Calculated properties

formula; space group; case; functional; remark; formation energy [eV per atom]
tetragonal ordered ZrSn₀.₅Ge₀.₅O₄; I-42m, no. 121; -; DFT (PBE); -; -2.48
orthorhombic ordered Si₀.₅Ge₀.₅; Pnma, no. 62; -; MACE-MPA-0 (machine-learned potential); -; 0.01
monoclinic ordered Hg₀.₁₂₅Zn₀.₈₇₅Se₀.₅S₀.₅; Pm, no. 6; -; DFT (PBE); -; -0.66
monoclinic ordered PdGe₀.₅Si₀.₅; Pm, no. 6; -; DFT (PBE); doubtful: it includes the strain energy of another functional's geometry; -0.48
Al5PAs4; R3m; -; DFT (PBE); -; -0.51
tetragonal ordered Cs₀.₅Li₀.₅Br₀.₇₅Cl₀.₂₅; P4mm, no. 99; -; DFT (PBEsol); -; -1.83
tetragonal Ir₃Rh; I4/mmm, no. 139; -; PET-MAD-S 1.6 (machine-learned potential); -; -0.01
monoclinic ordered HfS₀.₅Se₁.₅; C2/m, no. 12; isolated sheet, 1L nanosheet; optB88-vdW; doubtful: it includes the strain energy of another functional's geometry; -1.46
monoclinic CrNbS₄; Cm, no. 8; -; DFT (PBE); doubtful: it includes the strain energy of another functional's geometry; -0.83
monoclinic In₂Ni₃Sb₂; C2/m, no. 12; -; DFT (r2SCAN); doubtful: it includes the strain energy of another functional's geometry; -0.20
monoclinic Hf₂S₆Zr; C2/m, no. 12; -; PBE+D3(BJ); -; -1.70
monoclinic CoGeNiSi; P2₁/m, no. 11; -; SevenNet-l3i5 (machine-learned potential); -; -0.39
Cu2InGaO4; P-3m1; -; DFT (PBEsol); -; -1.24
orthorhombic CsF₃Pb; Amm2, no. 38; -; PBEsol+D3(BJ); doubtful: it includes the strain energy of another functional's geometry; -2.49
monoclinic CdMg₄O₆Zn; Pm, no. 6; -; DFT (PBEsol); -; -2.21
rhombohedral LaO₁₄Y₃Zr₄; R-3m, no. 166; -; LAK; doubtful: it includes the strain energy of another functional's geometry; -3.87
monoclinic GaO₃Sc; C2/m, no. 12; -; SevenNet-l3i5 (machine-learned potential); -; -2.71
monoclinic ordered Sn₀.₂₅Ge₀.₇₅O₂; P2, no. 3; -; DFT (PBEsol); -; -1.73
hexagonal Co₃GdNi₂; P6/mmm, no. 191; -; DFT (r2SCAN); doubtful: it includes the strain energy of another functional's geometry; -0.10
orthorhombic C₂Hf₂N₃Nb₂Ti; Imm2, no. 44; -; DFT (PBEsol); -; -1.35
monoclinic Al₅InP₆; Cm, no. 8; -; MACE-MPA-0+D3(BJ) (machine-learned potential); -; -0.51
orthorhombic O₄RuTi; Cmmm, no. 65; -; SevenNet-l3i5 (machine-learned potential); -; -1.95
orthorhombic ordered Ba₀.₅Sr₀.₅Zr₀.₅Ti₀.₅O₃; Pmm2, no. 25; -; DFT (PBE); -; -3.20
TaWMo2Si8; Pmmm; -; DFT (r2SCAN); -; -0.39
orthorhombic Al₆Co₂Cu₃Rh; Cmmm, no. 65; -; DFT (PBEsol); -; -0.48
TiAlC2; R-3m; -; DFT (LDA); doubtful: it includes the strain energy of another functional's geometry; -0.10
ThSi2-type BaGe₂; I4₁/amd, no. 141; -; optB88-vdW; doubtful: it includes the strain energy of another functional's geometry; -0.55
monoclinic Ge₆Sc₅Ta₅; Pm, no. 6; -; DFT (r2SCAN); -; -0.59
monoclinic CoCuNi₄; Cm, no. 8; -; DFT (PBE); -; 0.04
Sr5Ta2Nb2O15; P-3m1; -; DFT (r2SCAN); -; -3.27
monoclinic BiS₂; C2/m, no. 12; -; DFT (r2SCAN); -; -0.35
Ti2FeCoO6; R3; -; DFT (PBE); -; -2.19